DFT results

PET-OMAD-S+D3(BJ) (machine-learned potential) predicts that monoclinic HfSnS2Se2 in Pm, monoclinic ((100) in-plane biaxial strain of +2.4%) has a total energy per atom referenced to zero strain of 10.11 meV atom⁻¹ and an avg. in-plane stress (+ = tension) of 2.911 GPa.
PET-MAD-S 1.6 (machine-learned potential) gives orthorhombic GeSi2O6 in C222, orthorhombic ((001) in-plane biaxial strain of +0.8%) a total energy per atom referenced to zero strain of 0.712 meV atom⁻¹ and an avg. in-plane stress (+ = tension) of 0.983 GPa.
DFT-PBEsol predicts that hexagonal Ta2VN3 (tantalum vanadium nitride) in P-6, hexagonal (under biaxial strain of -2.25% in the (0001) plane, other dimensions fixed) has a total energy per atom referenced to zero strain of 26.13 meV atom⁻¹ and an avg. in-plane stress (+ = tension) of -18.56 GPa.
MACE-MPA-0 (machine-learned potential) gives tetragonal intermetallic Au3Cu2Ag3 in P-4m2, tetragonal ((001) in-plane biaxial strain of -1.5%) a total energy per atom referenced to zero strain of 2.258 meV atom⁻¹ and an avg. in-plane stress (+ = tension) of -1.526 GPa.
rSCAN predicts that tetragonal strontium aluminum niobate (Sr2AlNbO6) in P4/mmm, tetragonal (under biaxial strain of -3% in the (100) plane, other dimensions fixed) has a total energy per atom referenced to zero strain of 34.25 meV atom⁻¹ and an avg. in-plane stress (+ = tension) of -15.78 GPa.
SevenNet-l3i5 (machine-learned potential) predicts that rock-salt SnS in Fm-3m (-1% biaxial strain in the (001) plane) has a total energy per atom referenced to zero strain of 2.214 meV atom⁻¹ and an avg. in-plane stress (+ = tension) of -1.451 GPa.
DFT-PBEsol gives rhombohedral MgZnHf2O6 (magnesium zinc hafnium oxide) in R3, rhombohedral ((11-20) in-plane biaxial strain of +0.5%) a total energy per atom referenced to zero strain of 0.432 meV atom⁻¹ and an avg. in-plane stress (+ = tension) of 1.454 GPa.
DFT (LDA) gives trigonal HgZnSe2 (mercury zinc selenide) in P3m1, trigonal ((10-10) in-plane biaxial strain of -0.8%) a total energy per atom referenced to zero strain of 0.885 meV atom⁻¹ and an avg. in-plane stress (+ = tension) of -0.734 GPa.